Task: estimate the r2SCAN+rVV10 on rescaled r2SCAN geometries result for C trapped at a vacancy of Si in trinickel silicide (space group Pm-3m) (remark: not checked against measurements).
Answer: log10 of the vacancy-to-host-atom ratio at which half of the carbon is trapped at 100 °C -15.0, log10 of the vacancy-to-host-atom ratio at which half of the carbon is trapped at 400 °C -9.2 and log10 of the vacancy-to-host-atom ratio at which half of the carbon is trapped at 800 °C -6.5

Task: estimate the r²SCAN result for C trapped at a vacancy of Si in ruthenium monosilicide (space group Pm-3m) (remark: not checked against measurements).
Answer: log10 of the vacancy-to-host-atom ratio at which half of the carbon is trapped at 100 °C -12.1, log10 of the vacancy-to-host-atom ratio at which half of the carbon is trapped at 400 °C -7.0 and log10 of the vacancy-to-host-atom ratio at which half of the carbon is trapped at 800 °C -4.7

Q: What does PBEsol on rescaled r2SCAN geometries give for C trapped at a vacancy of Si in titanium monosilicide (space group Pnma) (remark: not checked against measurements)?
A: The log10 of the vacancy-to-host-atom ratio at which half of the carbon is trapped at 100 °C is -34.4, the log10 of the vacancy-to-host-atom ratio at which half of the carbon is trapped at 400 °C is -19.5 and the log10 of the vacancy-to-host-atom ratio at which half of the carbon is trapped at 800 °C is -12.6.

Q: What does r2SCAN+rVV10 on rescaled r2SCAN geometries give for C trapped at a vacancy of Ni in NiAl (space group Pm-3m) (remark: not checked against measurements)?
A: The log10 of the vacancy-to-host-atom ratio at which half of the carbon is trapped at 100 °C is -7.2, the log10 of the vacancy-to-host-atom ratio at which half of the carbon is trapped at 400 °C is -4.2 and the log10 of the vacancy-to-host-atom ratio at which half of the carbon is trapped at 800 °C is -2.8.

Q: What does r²SCAN give for C trapped at a vacancy of Pt in platinum dialuminide (space group Fm-3m) (remark: not checked against measurements; a lower, broken-up form of the interstitial isn't counted)?
A: The log10 of the vacancy-to-host-atom ratio at which half of the carbon is trapped at 100 °C is -38.3, the log10 of the vacancy-to-host-atom ratio at which half of the carbon is trapped at 400 °C is -21.7 and the log10 of the vacancy-to-host-atom ratio at which half of the carbon is trapped at 800 °C is -14.0.

Q: What does RPBE on rescaled r2SCAN geometries give for C trapped at a vacancy of Rh in rhodium aluminide (space group Pm-3m) (remark: not checked against measurements)?
A: The log10 of the vacancy-to-host-atom ratio at which half of the carbon is trapped at 100 °C is -16.3, the log10 of the vacancy-to-host-atom ratio at which half of the carbon is trapped at 400 °C is -9.4 and the log10 of the vacancy-to-host-atom ratio at which half of the carbon is trapped at 800 °C is -6.2.

Task: estimate the r2SCAN on rescaled RPBE geometries result for C trapped at a vacancy in Co (space group Fm-3m) (ferromagnetic) (remark: not checked against measurements; this functional tends to overestimate metals' moments).
Answer: log10 of the vacancy-to-host-atom ratio at which half of the carbon is trapped at 100 °C -5.6, log10 of the vacancy-to-host-atom ratio at which half of the carbon is trapped at 400 °C -3.5 and log10 of the vacancy-to-host-atom ratio at which half of the carbon is trapped at 800 °C -2.6

Q: What does r²SCAN give for C trapped at a vacancy in rhodium metal (space group Fm-3m) (remark: not checked against measurements)?
A: The log10 of the vacancy-to-host-atom ratio at which half of the carbon is trapped at 100 °C is -7.8, the log10 of the vacancy-to-host-atom ratio at which half of the carbon is trapped at 400 °C is -4.7 and the log10 of the vacancy-to-host-atom ratio at which half of the carbon is trapped at 800 °C is -3.2.